Computed values

formula; system; functional; remark; result
a-InGaZnO4 (low density, 5.24 g/cc); O atom (bonded to 1 In and 2 Ga at 1.80 to 2.13 Å), pristine, quenched model 1; HSE06 on r2SCAN geometries; "such values missed their lab check; a learned potential made the glass"; ¹⁷O C_Q 4.84 MHz
isolated neutral Cu–La atom pair; lowest state found, E(AB) − E(A) − E(B); scalar-relativistic Hartree-Fock; not checked against measurements; "interaction potential at an internuclear distance of 0.7 Å 740.1 eV; interaction potential at an internuclear distance of 0.8 Å 439.1 eV; interaction potential at an internuclear distance of 0.9 Å 261.1 eV; interaction potential at an internuclear distance of 1 Å 158.7 eV; interaction potential at an internuclear distance of 1.1 Å 99.62 eV; interaction potential at an internuclear distance of 1.2 Å 64.15 eV"
amorphous 5:1:6 indium-gallium-zinc oxide; "O atom (bonded to 2 In, 1 Ga and 1 Zn; 2.98 Å from the defect) at an O vacancy (charge +2; the missing O was bonded to 2 In and 2 Zn; nearest metals Zn at 1.9 Å, In at 2.2 Å, In at 2.3 Å, Zn at 2.6 Å and Ga at 3.2 Å)"; DFT-r2SCAN; "such values missed their lab check; a learned potential made the glass"; "¹⁷O C_Q 3.60 MHz; asymmetry parameter η of the electric field gradient tensor 0.27"
O₂Si≡Si• centre near the SiO2/Si(001) interface, model 2; 0.9 Å into the amorphous SiO2 from interface 1, total charge 0, reaction: Si-H + H′2 → Si-H′ + HH′; RPBE; "one path at one site in one model; the same calculation in HSE06 missed its lab check"; "initial-state energy relative to the isolated neutral passivated site and gas-phase H2 0.30 eV; transition-state energy relative to the isolated neutral passivated site and gas-phase H2 2.58 eV; EFS relative to isolated neutral passivated site + H2(g) 0.10 eV"
elementary step Al(C2H5)F2* + * → AlF2* + C2H5* on Al-terminated Al3Ta(110); -; r2SCAN+rVV10//rev-vdW-DF2; the same calculation in rev-vdW-DF2 missed its lab check; "forward activation barrier from the adsorbed reactant 0.98 eV; apparent activation energy relative to the gas-phase reactant -1.47 eV"
β-Ga2O3 (C2/m) with Hf on 2.5% of the Ga sites (9.5×10²⁰ cm⁻³); periodic array of neutral dopants, site beside 6 O, at the undoped r2SCAN lattice, no spin-orbit coupling; HSE06 on r2SCAN geometries; not checked against measurements; Fermi energy EF above the conduction-band minimum (CBM) 1.048 eV
Sc(OH)2(H2O)-OSc(OH)2(H2O) cluster model of Sc2O3 at the second transition state of scandium–oxygen bond scission by HF2⁻ in aqueous medium; "3 further explicit waters, etchant at 1 mol/L, a path on which the metal first binds the new group; at this point: Sc-F forms"; B3LYP-D4/C-PCM; -; "length of the Sc–O bond to the leaving group 2.147 angstrom; imag. freq. (abs. value) 98 cm⁻¹; forming Sc–F bond distance 3.103 angstrom; forming bond–leaving group bond angle 83 deg"
a free-standing (011) film of 5 cation layers cut from monoclinic (P21/c) HfO2; bare; r2SCAN+rVV10; not checked against measurements; "mean d(M–O_2c) on the higher-E_vac face 2.03 angstrom; Bader charge averaged over O atoms bound to 2 cations on the face of higher vacuum level -1.29 e; mean d(M–O_3c) on the higher-E_vac face 2.11 angstrom; Bader charge averaged over O atoms bound to 3 cations on the face of higher vacuum level -1.28 e"
a single Mo adatom on Os(0001); -; transition-state theory on PBEsol with r2SCAN+rVV10's prefactor; the same calculation in r2SCAN+rVV10 missed its lab check on barriers; "k_hop per path along the easiest direction (T = 25 °C) 110 s⁻¹; k_hop per path along the easiest direction (T = 100 °C) 14000 s⁻¹; k_hop per path along the easiest direction (T = 250 °C) 3.5e+06 s⁻¹; k_hop per path along the easiest direction (T = 400 °C) 7.3e+07 s⁻¹"
isolated neutral As–Ir atom pair; lowest state found, E(AB) − E(A) − E(B); scalar-relativistic r2SCAN; "not checked against measurements; lacks spin-orbit coupling, which matters here"; "interaction potential at an internuclear distance of 1 Å 196.9 eV; interaction potential at an internuclear distance of 1.1 Å 122.4 eV; interaction potential at an internuclear distance of 1.2 Å 74.86 eV; interaction potential at an internuclear distance of 1.3 Å 44.67 eV; interaction potential at an internuclear distance of 1.4 Å 25.61 eV; interaction potential at an internuclear distance of 1.5 Å 13.53 eV"
InCl3 + AlI3 → InCl2I + AlClI2 (gas-phase ligand exchange); -; ωB97M-V//ωB97X-D3(BJ); not checked against measurements; "ΔrH(298 K) -41.2 kJ/mol; ΔGr at 1 bar and 100 °C -48.1 kJ/mol; ΔGr at 1 bar and 200 °C -50.1 kJ/mol; ΔGr at 1 bar and 300 °C -52.1 kJ/mol; ΔGr at 1 bar and 400 °C -54.1 kJ/mol"
transfer of the CH3C(CH)C(CH2)CH3 ligand from adsorbed Ru(CH3C(CH)C(CH2)CH3) to the Ru(10-11) surface, giving Ru* and CH3C(CH)C(CH2)CH3*; -; optB88-vdW//rev-vdW-DF2; the same calculation in rev-vdW-DF2 missed its lab check; forward activation barrier from the adsorbed reactant 0.40 eV
Br-doped β-Ga2O3 (C2/m, 2.78% of O sites substituted, 1.6×10²¹ cm⁻³); periodic array of neutral dopants, site beside 3 Ga (1 of them tetrahedral), at the undoped r2SCAN lattice, no spin-orbit coupling; LAK on r2SCAN geometries; "not checked against measurements; forms that distort the whole host were lower"; "height of the Fermi level above the conduction band bottom for rigid-band doping of the pure crystal to the same free-electron density 1.339 eV; rigid-band DOS at EF of the host at the same n-type carrier concentration 2.3e+21 per eV per cm³"
clean germanium (111) surface with a 2×2 array of adatoms; "reaction BH3(g) → BH2* + H* (dissociative adsorption; BH2 goes to the Ge rest atom and H to the Ge adatom) at an adatom and the nearest rest atom (bare Ge and bare Ge), 1.66 nm² slab cell"; HSE06-D3(BJ)//r2SCAN+rVV10; "r2SCAN+rVV10 missed its lab check on barriers; other bonds change too"; "forward reaction barrier from the adsorbed state 0.99 eV; energy of the transition state above the separated reactants -0.31 eV; Ea,rev 0.44 eV"
rutile TiO2 codoped with 1 Nd_Ti and 1 Ta_Ti per 8 f.u.; most stable of the configurations tested, unstressed P1 structure, axes as in ideal rutile with a ≤ b; DFT-PBEsol; "not checked against measurements; functionals give different forms of the rutile cell; the cell is polar, so this may be a frozen ferroelectric's response; undoped rutile TiO2 comes out much too soft; includes local shifts around the defects"; ionic polarisation using formal charges 20.4 μC cm⁻²
gas-phase reaction TaCl4(NEtMe) → TaCl3(NEtMe) + Cl; -; CCSD(T)//PBE0-D3(BJ); -; bond dissociation enthalpy (BDE) at 298 K 362.4 kJ/mol